Simulation summary

Calculations on Cu2HOCl (space group P4mm) with PBE0 yield a theoretical E_gap of 2.56 eV. With DFT-r2SCAN, we obtain for Mn₃PdB₂ (space group Fmm2) (remark: without LO-TO splitting) a highest phonon wavenumber at q = 0 (without LO–TO splitting) of 462 cm-1. Calculations on ZnMnF6 (space group R-3) (on the lattice of ZnIrF6) with MVS yield a magnetic moment per atom of 0.38 μB/atom. In experiments on unstrained ZnMnF6 (LiSbF6 type, R-3), the saturation moment per atom is 0.359 μB (4.2 K, magnetization vs 1/H). Calculations on Bi₂Ca₂SrBaO (space group I4mm) with MS2 yield an electron effective mass of 0.14 m_e. With HISS, we obtain for NiAs-type titanium monoselenide (+1% biaxial strain in the (11-20) plane) (remark: without LO-TO splitting) a highest phonon wavenumber at q = 0 (without LO–TO splitting) of 288 cm-1. Calculations on Ca2IrO3 (space group Immm) with DFT-r2SCAN yield a formation energy from the elements of -2.23 eV/atom. With LAK, we obtain for TaSi (space group P2₁3) a DOS near E_F (about ±0.2 eV) of 0.271 states/eV per atom. Calculations on BeCdGe₂Bi₄ (space group I4̄) with DFT (LDA) (remark: doubtful: it includes the strain energy of another functional's geometry) yield a formation energy from the elements of 0.24 eV/atom. Calculations on magnesium chromate (space group Cmcm) (on the lattice of MgMoO4) with DD-r2SCANH yield a theoretical E_gap of 4.60 eV. Calculations on Ga₅AsSb₄ (space group Imm2) with DFT-PBEsol yield a K_0 of 54 GPa. With revTPSS, we obtain for RuMnHf₂ (space group Fm3̄m) a formation energy from the elements of -0.46 eV/atom. Calculations on lanthanum(III) selenide (space group C2/c) with evGW0@r2SCAN yield a theoretical E_gap of 3.14 eV. Experiment gives La2Se3 (I-43d) a band gap of 2.3 eV.